Calculated properties

formula	space group	system	measured	functional	remark	result
ordered GeS0.5Te0.5	#6	neutral Te vacancy, 32-atom cell, chemical potentials of the pure elements	-	LDA	doubtful	formation energy E_f 1.66 eV
InSb	#59	(010) face, thickness t = 9.1 Å	bulk InSb (cubic, F-43m): band gap 0.18 eV (300 K)	optB86b-vdW	-	theoretical energy gap 0.00 eV
L10 NiFe	#123	(110) face, thickness t = 5.3 Å	-	PBE	-	net magnetic moment μ 1.78 μB/atom
Bi2O2Se	#139	-	-	GLLB-SC	-	theoretical lowest direct bandgap 2.365 eV
Ga3AsSb2	#119	(100) face, thickness t = 4.2 Å	-	PBEsol	-	electron affinity χ 4.07 eV
rock-salt NiO	-	-	ordered moment 1.8 μB (rock salt, for Ni, approximate)	PBE	not the ground state	spin polarization near EF -12.11 %; maximum site-projected spin moment 1.450 μB
ordered Hg0.8Zn0.2Se	#8	neutral Se vacancy (site 3 of 5), 30-atom simulation cell	-	PBEsol	-	theoretical E_LUMO − E_HOMO 0.000 eV
ordered GaAs0.4Sb0.6	#44	(100) face, thickness t = 8.4 Å	-	HSEsol	-	theoretical lowest direct bandgap 1.315 eV
Sr2CuO3	#71	substitutional Y impurity at the Sr site, 25% Y doping	-	PBEsol	-	a-axis lattice constant 3.407 angstrom; cell length b 3.854 angstrom; unit-cell parameter c 12.73 angstrom; mean dopant–neighbour distance over the 7 closest atoms 2.463 angstrom; change in average atomic volume -1.885 %
TaMoCo3Ni3	#38	neutral antisite Co on the Mo sublattice, 32-atom simulation cell	-	r2SCAN	-	electronic density of states near the Fermi level (within about 0.4 eV) 0.681 states/eV per atom; spin polarization near EF -23.08 %; total spin magnetic moment of the cell 11.46 μB; maximum site-projected spin moment 2.079 μB
Ti4AlSi4Ge3	C2	-	-	r2SCAN	-	crystal density 5.069 g cm⁻³; ⟨dNN⟩ 2.575 angstrom; a-axis lattice constant 8.699 angstrom; cell length b 8.422 angstrom; unit-cell parameter c 4.907 angstrom; angle β between the conventional lattice vectors a and c 90.29 deg
Hf3C2N	Immm	(001) surface, 9.7 Å film	-	PBEsol	-	⟨dNN⟩ 2.209 angstrom; slab thickness between the outermost nuclei 8.023 angstrom; shortest interatomic distance 2.148 angstrom
IrCo2Ag	Pmmm	-	-	SevenNet-l3i5 (machine-learned potential)	-	polycrystalline shear modulus in the Voigt-Reuss-Hill approximation 73.90 GPa; isotropic Young's modulus in the Voigt–Reuss–Hill (VRH) scheme 192.7 GPa; isotropic Poisson ratio (VRH) 0.304; longitudinal sound speed in the polycrystalline material 4.559 km s⁻¹; transverse acoustic velocity vT in polycrystalline form 2.419 km s⁻¹; Debye temperature (elastic) 336.0 K
BN	F-43m	(110) surface, 6.4 Å film	-	PBE	-	valence band maximum below the vacuum level 6.52 eV
ordered In0.75Ga0.25N	#156	substitutional O impurity at the N site (site 4 of 4), 1 out of 16	-	PBEsol	-	substitution energy -2.23 eV
ordered Sb2S1.5Se1.5	#11	-	-	r2SCAN+D3(BJ)	-	enthalpy of formation -0.33 eV atom⁻¹